First-principles data

At the HSE06+D3(BJ) level, C2H4P4 in Cc shows a computed bandgap of 1.83 eV. According to r2SCAN+D3(BJ), C2F6Se in P21/m, No. 11 (external pressure of 1.5 GPa) has a computed bandgap of 3.25 eV. At the HSE06+D3 level, SiCl2F3I in Cmce, No. 64 (remark: doubtful: it relaxed to a cell whose proportions differ from the given one's by over 8%) shows a computed bandgap of 3.75 eV. At the HSE06 level, Sb2Ga2P3As in P3m1, No. 156 shows a computed bandgap of 0.00 eV.